According to r2SCAN meta-GGA, YIr3B [Pm-3m] has a wavelength (dip in reflectance) of 650 nm and a reflectance (dip in reflectance) of 43 %.

According to r2SCAN meta-GGA, In2La [Fd-3m, no. 227] has a wavelength (dip in reflectance) of 480 nm and a reflectance (dip in reflectance) of 50 %.

According to r2SCAN meta-GGA, AlRhRuZr [F-43m, no. 216] has a wavelength (dip in reflectance) of 520 nm and a reflectance (dip in reflectance) of 38 %.

According to r2SCAN meta-GGA, AuPdSc2 [Fm-3m, no. 225] has a wavelength (dip in reflectance) of 490 nm and a reflectance (dip in reflectance) of 20 %.

At the r2SCAN meta-GGA level, MgCa2GeN [P4/mmm, no. 123] shows a wavelength (dip in reflectance) of 570 nm and a reflectance (dip in reflectance) of 26 %.

At the r2SCAN meta-GGA level, Pd4Mg4La3 [Immm, no. 71] shows a wavelength (dip in reflectance) of 410 nm and a reflectance (dip in reflectance) of 46 %.

At the r2SCAN meta-GGA level, AlIn4Hf15 [P4/mmm, no. 123] shows a wavelength (dip in reflectance) of 720 nm and a reflectance (dip in reflectance) of 58 %.

According to r2SCAN meta-GGA, Au2Zr3Hf [P4mm, no. 99] has a wavelength (dip in reflectance) of 520 nm and a reflectance (dip in reflectance) of 54 %.

According to r2SCAN meta-GGA, Pd2SrAs2 [P4/nmm, no. 129] has a wavelength (dip in reflectance) of 410 nm and a reflectance (dip in reflectance) of 20 %.

At the r2SCAN meta-GGA level, ZnTi3C [Pm-3m, no. 221] shows a wavelength (dip in reflectance) of 400 nm and a reflectance (dip in reflectance) of 47 %.

At the r2SCAN meta-GGA level, PdNiSb [P4/nmm, no. 129] shows a wavelength (dip in reflectance) of 470 nm and a reflectance (dip in reflectance) of 40 %.

At the r2SCAN+rVV10 level, Sn3In3Se8 [R-3m, no. 166] shows a wavelength (dip in reflectance) of 440 nm and a reflectance (dip in reflectance) of 34 %.

At the r2SCAN meta-GGA level, Al2InAuBa [I4mm, no. 107] shows a wavelength (dip in reflectance) of 720 nm and a reflectance (dip in reflectance) of 55 %.

According to r2SCAN meta-GGA, Al9YCa2 [R-3m, no. 166] has a wavelength (dip in reflectance) of 510 nm and a reflectance (dip in reflectance) of 64 %.

According to r2SCAN meta-GGA, AuRh2Zr2 [P4/mbm, no. 127] has a wavelength (dip in reflectance) of 540 nm and a reflectance (dip in reflectance) of 46 %.

According to r2SCAN meta-GGA, Rh2Ba3O7 [I4/mmm, no. 139] has a wavelength (dip in reflectance) of 420 nm and a reflectance (dip in reflectance) of 11 %.